Computed values

According to DFT-r2SCAN, a Zn atom (bonded to 5 O; 2.49 Å from the defect) at interstitial H (charge -1; as a hydroxyl; nearest metals Zn at 2.4 Å, Zn at 2.5 Å, Zn at 2.6 Å, In at 2.6 Å and Ga at 2.8 Å) in amorphous InGaZnO4 (remark: not checked against measurements; a learned potential made the glass; it may ionize in a larger cell; metals trap two of the electrons, and in HSE06 such forms are almost never as stable as charge +1; without the cell's charged background, about 0.2 eV higher per unit of positive charge; with the core hole its sign may differ) has a Zn 1s BE shift (initial state only) vs. mean Zn BE of the defect-free film of -0.31 eV and a Zn 1s binding energy shift in the initial-state approximation, relative to the same atom without the defect of 0.11 eV. According to DFT-r2SCAN, a Zn atom (bonded to 4 O; 3.77 Å from the defect) at an O vacancy holding one H (charge +1; as H on metal; the missing O was bonded to 1 In, 1 Ga and 2 Zn; nearest metals Ga at 1.9 Å, Zn at 2.0 Å, Zn at 2.4 Å, In at 2.8 Å and Zn at 3.6 Å) in amorphous In-Ga-Zn-O (In:Ga:Zn = 1:3:6) (remark: not checked against measurements; a learned potential made the glass; without the cell's charged background, about 0.2 eV higher per unit of positive charge; with the core hole its sign may differ) has a Zn 1s BE shift (initial state only) vs. mean Zn BE of the defect-free film of -0.04 eV and a Zn 1s binding energy shift in the initial-state approximation, relative to the same atom without the defect of 0.05 eV. According to DFT-r2SCAN, a Zn atom (bonded to 5 O; 3.84 Å from the defect) at an O vacancy holding two H (charge +2; as one H on metal and a hydroxyl; the missing O was bonded to 2 Ga and 1 Zn; nearest metals Ga at 1.8 Å, Zn at 1.9 Å, Ga at 2.0 Å, Ga at 3.2 Å and Ga at 3.4 Å) in amorphous In-Ga-Zn oxide (In:Ga:Zn = 1:1:4) (remark: not checked against measurements; a learned potential made the glass; without the cell's charged background, about 0.2 eV higher per unit of positive charge; with the core hole its sign may differ) has a Zn 1s BE shift (initial state only) vs. mean Zn BE of the defect-free film of -0.51 eV and a Zn 1s binding energy shift in the initial-state approximation, relative to the same atom without the defect of 0.07 eV. According to DFT-r2SCAN, a Zn atom (bonded to 4 O; 3.47 Å from the defect) at an O vacancy (charge 0; the missing O was bonded to 2 In and 2 Zn; nearest metals Zn at 1.7 Å, In at 1.8 Å, In at 2.5 Å, Zn at 2.6 Å and Zn at 3.5 Å) in amorphous In-Ga-Zn-O (In:Ga:Zn = 1:1:2) (remark: not checked against measurements; a learned potential made the glass; with the core hole its sign may differ) has a Zn 1s BE shift (initial state only) vs. mean Zn BE of the defect-free film of 0.37 eV and a Zn 1s binding energy shift in the initial-state approximation, relative to the same atom without the defect of 0.08 eV. At the DFT-r2SCAN level, a Zn atom (bonded to 6 O; 2.73 Å from the defect) at interstitial H (charge +1; as a hydroxyl; nearest metals Zn at 2.4 Å, In at 2.4 Å, Zn at 2.5 Å, Zn at 2.7 Å and Zn at 2.7 Å) in amorphous In-Ga-Zn oxide (In:Ga:Zn = 1:3:2) (remark: not checked against measurements; a learned potential made the glass; without the cell's charged background, about 0.2 eV higher per unit of positive charge; with the core hole its sign may differ) shows a Zn 1s BE shift (initial state only) vs. mean Zn BE of the defect-free film of -0.16 eV and a Zn 1s binding energy shift in the initial-state approximation, relative to the same atom without the defect of 0.31 eV. At the DFT-r2SCAN level, a Zn atom (bonded to 4 O; to 3 O without the defect; 2.71 Å from the defect) at an O vacancy holding one H (charge -1; as H on metal; the missing O was bonded to 1 Ga and 2 Zn; nearest metals Zn at 1.8 Å, Zn at 2.1 Å, Zn at 2.7 Å, Zn at 2.7 Å and Ga at 2.9 Å) in amorphous Ga-Zn-O with Ga:Zn = 1:5 (remark: not checked against measurements; a learned potential made the glass; metals trap two of the electrons, and in HSE06 such forms are almost never as stable as charge +1; without the cell's charged background, about 0.2 eV higher per unit of positive charge; with the core hole its sign may differ) shows a Zn 1s BE shift (initial state only) vs. mean Zn BE of the defect-free film of 0.32 eV and a Zn 1s binding energy shift in the initial-state approximation, relative to the same atom without the defect of -0.92 eV. At the DFT-r2SCAN level, a Zn atom (bonded to 4 O; to 5 O without the defect; 3.68 Å from the defect) at interstitial H (charge -1; as H on metal; nearest metals In at 1.8 Å, In at 2.2 Å, Ga at 2.9 Å, In at 3.0 Å and Zn at 3.7 Å) in amorphous In-Ga-Zn-O (In:Ga:Zn = 3:1:1) (remark: not checked against measurements; a learned potential made the glass; usually not the lowest form at this charge; includes a lasting rearrangement of the glass; without the cell's charged background, about 0.2 eV higher per unit of positive charge; with the core hole its sign may differ) shows a Zn 1s BE shift (initial state only) vs. mean Zn BE of the defect-free film of 0.01 eV and a Zn 1s binding energy shift in the initial-state approximation, relative to the same atom without the defect of -0.06 eV. At the DFT-r2SCAN level, a Zn atom (bonded to 4 O; to 5 O without the defect; 2.75 Å from the defect) at an O vacancy holding one H (charge -1; as H on metal; the missing O was bonded to 1 In and 3 Zn; nearest metals In at 1.4 Å, Zn at 1.8 Å, Zn at 2.1 Å, Zn at 2.7 Å and Zn at 3.3 Å) in amorphous In-Zn-O with In:Zn = 1:3 (remark: not checked against measurements; a learned potential made the glass; it may ionize in a larger cell; metals trap two of the electrons, and in HSE06 such forms are almost never as stable as charge +1; without the cell's charged background, about 0.2 eV higher per unit of positive charge; with the core hole its sign may differ) shows a Zn 1s BE shift (initial state only) vs. mean Zn BE of the defect-free film of 0.14 eV and a Zn 1s binding energy shift in the initial-state approximation, relative to the same atom without the defect of 0.20 eV. According to DFT-r2SCAN, a Zn atom (bonded to 4 O; 3.79 Å from the defect) at an O vacancy (charge +2; the missing O was bonded to 4 Zn; nearest metals Zn at 2.0 Å, Zn at 2.4 Å, Zn at 2.4 Å, Zn at 2.5 Å and Zn at 3.2 Å) in amorphous In-Zn oxide (In:Zn = 1:5) (remark: not checked against measurements; a learned potential made the glass; includes a lasting rearrangement of the glass; without the cell's charged background, about 0.2 eV higher per unit of positive charge; with the core hole its sign may differ) has a Zn 1s BE shift (initial state only) vs. mean Zn BE of the defect-free film of 0.27 eV and a Zn 1s binding energy shift in the initial-state approximation, relative to the same atom without the defect of 0.23 eV. At the DFT-r2SCAN level, a Zn atom (bonded to 4 O; to 5 O without the defect; 2.69 Å from the defect) at interstitial H (charge -1; as a hydroxyl; nearest metals Zn at 2.3 Å, Ga at 2.4 Å, Zn at 2.7 Å, In at 2.8 Å and Ga at 2.8 Å) in amorphous In-Ga-Zn oxide (In:Ga:Zn = 3:1:2) (remark: not checked against measurements; a learned potential made the glass; it may ionize in a larger cell; metals trap two of the electrons, and in HSE06 such forms are almost never as stable as charge +1; includes a lasting rearrangement of the glass; without the cell's charged background, about 0.2 eV higher per unit of positive charge; with the core hole its sign may differ) shows a Zn 1s BE shift (initial state only) vs. mean Zn BE of the defect-free film of -0.14 eV and a Zn 1s binding energy shift in the initial-state approximation, relative to the same atom without the defect of 0.11 eV. At the DFT-r2SCAN level, a Zn atom (bonded to 5 O; 3.62 Å from the defect) at interstitial H (charge -1; as H on metal; nearest metals In at 1.9 Å, In at 1.9 Å, In at 3.1 Å, Zn at 3.1 Å and Zn at 3.2 Å) in amorphous In-Zn-O with In:Zn = 1:2 (remark: not checked against measurements; a learned potential made the glass; usually not the lowest form at this charge; without the cell's charged background, about 0.2 eV higher per unit of positive charge; with the core hole its sign may differ) shows a Zn 1s BE shift (initial state only) vs. mean Zn BE of the defect-free film of -0.17 eV and a Zn 1s binding energy shift in the initial-state approximation, relative to the same atom without the defect of -0.05 eV. At the DFT-r2SCAN level, a Zn atom (bonded to 4 O; 3.73 Å from the defect) at interstitial H (charge +1; as a hydroxyl; nearest metals Zn at 2.4 Å, In at 2.6 Å, In at 2.6 Å, Ga at 2.9 Å and Ga at 3.0 Å) in amorphous In-Ga-Zn-O (In:Ga:Zn = 1:2:1) (remark: not checked against measurements; a learned potential made the glass; without the cell's charged background, about 0.2 eV higher per unit of positive charge; with the core hole its sign may differ) shows a Zn 1s BE shift (initial state only) vs. mean Zn BE of the defect-free film of -0.50 eV and a Zn 1s binding energy shift in the initial-state approximation, relative to the same atom without the defect of -0.08 eV. According to DFT-r2SCAN, a Zn atom (bonded to 4 O; 3.68 Å from the defect) at an O vacancy (charge 0; the missing O was bonded to 1 In, 1 Ga and 2 Zn; nearest metals Zn at 1.5 Å, Ga at 1.7 Å, In at 1.9 Å, Zn at 2.6 Å and Zn at 3.6 Å) in amorphous In-Ga-Zn-O (In:Ga:Zn = 2:1:2) (remark: not checked against measurements; a learned potential made the glass; with the core hole its sign may differ) has a Zn 1s BE shift (initial state only) vs. mean Zn BE of the defect-free film of -0.04 eV and a Zn 1s binding energy shift in the initial-state approximation, relative to the same atom without the defect of -0.05 eV. According to DFT-r2SCAN, a Zn atom (bonded to 4 O; 2.98 Å from the defect) at an O vacancy (charge 0; the missing O was bonded to 4 Zn; nearest metals Zn at 1.5 Å, Zn at 1.5 Å, Zn at 1.8 Å, Ga at 2.9 Å and Zn at 3.0 Å) in amorphous Ga-Zn-O with Ga:Zn = 1:2 (remark: not checked against measurements; a learned potential made the glass; with the core hole its sign may differ) has a Zn 1s BE shift (initial state only) vs. mean Zn BE of the defect-free film of 0.29 eV and a Zn 1s binding energy shift in the initial-state approximation, relative to the same atom without the defect of 0.21 eV. At the DFT-r2SCAN level, a Zn atom (neighbours O at 1.92, 1.99 and 2.07 Å; H at 1.61 Å; nearest metal Zn at 2.74 Å; 1.61 Å from the defect) at interstitial H (charge -1; as H on metal; nearest metals Zn at 1.6 Å, Zn at 1.7 Å, In at 3.0 Å, Zn at 3.3 Å and In at 3.4 Å) in amorphous In-Zn-O with In:Zn = 2:1 (remark: not checked against measurements; a learned potential made the glass; usually not the lowest form at this charge; without the cell's charged background, about 0.2 eV higher per unit of positive charge; with the core hole its sign may differ) shows a Zn 1s BE shift (initial state only) vs. mean Zn BE of the defect-free film of 0.53 eV and a Zn 1s binding energy shift in the initial-state approximation, relative to the same atom without the defect of 0.61 eV. At the DFT-r2SCAN level, a Zn atom (bonded to 4 O; to 5 O without the defect; 2.81 Å from the defect) at interstitial H (charge -1; as H on metal; nearest metals In at 1.9 Å, In at 2.0 Å, Zn at 2.8 Å, In at 2.9 Å and Ga at 3.2 Å) in amorphous In-Ga-Zn oxide (In:Ga:Zn = 1:4:1) (remark: not checked against measurements; a learned potential made the glass; usually not the lowest form at this charge; without the cell's charged background, about 0.2 eV higher per unit of positive charge; with the core hole its sign may differ) shows a Zn 1s BE shift (initial state only) vs. mean Zn BE of the defect-free film of 0.41 eV and a Zn 1s binding energy shift in the initial-state approximation, relative to the same atom without the defect of 0.33 eV. At the DFT-r2SCAN level, a Zn atom (bonded to 4 O; 3.59 Å from the defect) at an O vacancy holding one H (charge +1; as H on metal; the missing O was bonded to 1 In, 1 Ga and 1 Zn; nearest metals Ga at 1.8 Å, In at 2.0 Å, Zn at 2.8 Å, In at 3.4 Å and Zn at 3.7 Å) in amorphous In-Ga-Zn-O (In:Ga:Zn = 5:1:6) (remark: not checked against measurements; a learned potential made the glass; without the cell's charged background, about 0.2 eV higher per unit of positive charge; with the core hole its sign may differ) shows a Zn 1s BE shift (initial state only) vs. mean Zn BE of the defect-free film of -0.12 eV and a Zn 1s binding energy shift in the initial-state approximation, relative to the same atom without the defect of -0.01 eV. According to DFT-r2SCAN, a Zn atom (bonded to 4 O; 2.45 Å from the defect) at interstitial H (charge -1; as a hydroxyl; nearest metals Zn at 2.4 Å, Zn at 2.5 Å, In at 2.5 Å, In at 2.9 Å and In at 3.3 Å) in amorphous In-Ga-Zn-O (In:Ga:Zn = 5:1:3) (remark: not checked against measurements; a learned potential made the glass; it may ionize in a larger cell; metals trap two of the electrons, and in HSE06 such forms are almost never as stable as charge +1; includes a lasting rearrangement of the glass; without the cell's charged background, about 0.2 eV higher per unit of positive charge; with the core hole its sign may differ) has a Zn 1s BE shift (initial state only) vs. mean Zn BE of the defect-free film of 0.36 eV and a Zn 1s binding energy shift in the initial-state approximation, relative to the same atom without the defect of 0.14 eV. According to DFT-r2SCAN, a Zn atom (bonded to 5 O; 3.70 Å from the defect) at an O vacancy (charge 0; the missing O was bonded to 2 Ga and 1 Zn; nearest metals Zn at 1.5 Å, Ga at 1.6 Å, Ga at 2.3 Å, Ga at 2.5 Å and Ga at 3.4 Å) in amorphous In-Ga-Zn-O (In:Ga:Zn = 2:1:1) (remark: not checked against measurements; a learned potential made the glass; with the core hole its sign may differ) has a Zn 1s BE shift (initial state only) vs. mean Zn BE of the defect-free film of 0.16 eV and a Zn 1s binding energy shift in the initial-state approximation, relative to the same atom without the defect of 0.01 eV.